PBEsol+DMFT predicts that the CoPt2Cu4 (100) surface in Immm (4.0 Å film) has a max. long-lived d moment (PM state) of 1.795 μB and a maximum instantaneous local moment of a d shell of 1.941 μB.
PBEsol+DMFT gives the CoNi (11-20) surface in P-6m2 (6.1 Å film) a max. long-lived d moment (PM state) of 1.641 μB, a maximum instantaneous local moment of a d shell of 1.883 μB and a quasiparticle mass enhancement 1/Z of 3.482.